Ca_{Al}–Ga_{Al} in wurtzite AlN (P63mc, no. 186) (charge +1, spin 1, about C1 symmetry, nucleus: Al with 4 N at 1.85 to 1.91 Å, 3.93 Å from the atom with the most spin) was studied in r2SCAN on HSE06 geometries (remark: the isotropic part lacks core polarization), where its ²⁷Al isotropic hyperfine coupling constant equals -13.2 MHz and its b(²⁷Al) = (A∥ − A_iso)/2 equals 0.28 MHz.
Within PBEsol on HSE06 geometries, Ca_{Al}–Ge_{Al} in sapphire (Al2O3) (charge +1, spin 1/2, about C1 symmetry, nucleus: Al with 6 O at 1.84 to 1.98 Å, 1.87 Å from the atom with the most spin) (remark: the isotropic part lacks core polarization) is found to have a ²⁷Al isotropic hyperfine coupling constant of -9.69 MHz and a b(²⁷Al) = (A∥ − A_iso)/2 of 0.61 MHz.